trigonal V2Ti in No. 164, (21-31) face; r2SCAN+rVV10; E_surf: 2.48 J m-2
hexagonal Ga2Li in No. 194, (10-11) face; r²SCAN; E_surf: 0.71 J m-2
cubic IrBiK2O6 in No. 225, (111) face; r²SCAN; E_surf: 0.37 J m-2
monoclinic Hf3SrS6 in No. 12, (001) face; r2SCAN+rVV10; E_surf: 0.64 J m-2